When NiTa3Nb2Ru6 (space group P4mm) is calculated with HSE06 hybrid DFT, the calculated bandgap is 0.00 eV.